First-principles data

[DFT-r2SCAN] PbMg(CO3)2 [R-3]: formation energy per atom = -1.85 eV/atom